First-principles data

1. LiYTe2 (space group R-3m, No. 166): PET-MAD-S 1.6 (machine-learned potential) bulk modulus B_0 33 GPa
2. InGaAlAs3 (space group Cm, No. 8): DSH calculated minimum direct band gap 1.562 eV
3. Mg2PbSe4 (space group I-42m): DFT-HSE06 average volume per atom 30 Å3/atom
4. CdZn2O3 (space group P3m1): DFT-r2SCAN (remark: doubtful) c-axis component of the lattice thermal conductivity tensor at 300 K 4.917 W/(m K)
5. Ca3Cu2Zn2P4 (space group P-3m1), -3% uniaxial strain along [0001]: DFT-r2SCAN lowest zone-center optical phonon frequency (negative if imaginary) 63.80 cm⁻¹
6. CsRbLi4Cl6 (space group C2/m, No. 12): DFT-HSE06 mass per unit volume 2.634 g/cm^3, average nearest-neighbour interatomic distance 2.568 Å, lattice parameter along the a axis 6.866 Å, cell length b 12.50 Å, unit cell dimension c 6.862 Å, β (conventional cell) 100.8 deg
7. MoCo2 (space group Immm, No. 71): DFT-r2SCAN longest Co–X distance (X = first-shell neighbor) 2.685 Å
8. AlPGeS (space group P3m1, No. 156), lattice fixed to that of AlPSiS: rVV10 (remark: without LO-TO splitting) highest optical phonon frequency at Γ 440 cm⁻¹